amorphous HfO2 with 6.7 F per nm², Cl atom (bonded to Mo; one of 2 alike) of intact adsorbed MoO2Cl2, coverage 0.84 per nm² by r2SCAN ΔSCF on r2SCAN+rVV10 geometries (remark: not checked against measurements; one small patch, and a learned potential made the glass; the surface is metastable, as it has a lower form; at best metastable, as a reacted form is lower) => initial-state contribution to the Cl 2p3/2 core-level shift relative to Cl bonded to Mo in gas-phase MoO2Cl2 0.83 eV